Calculated properties

[r²SCAN] amorphous InGaZnO4, O atom (bonded to 1 Ga and 3 Zn; 3.20 Å from the defect) at an O vacancy holding one H (charge -1; as H on metal; the missing O was bonded to 3 In and 1 Zn; nearest metals Zn at 1.5 Å, Zn at 1.7 Å, Zn at 1.8 Å, Zn at 2.4 Å and Zn at 3.2 Å) (remark: not checked against measurements; a learned potential made the glass; metals trap two of the electrons, and in HSE06 such forms are almost never as stable as charge +1; includes a lasting rearrangement of the glass; without the cell's charged background, about 0.2 eV higher per unit of positive charge; with the core hole its sign may differ): O 1s binding energy shift in the initial-state approximation, relative to the O mean in the pristine film = 0.35 eV, change in the atom's initial-state O 1s binding energy on introducing the defect = -0.09 eV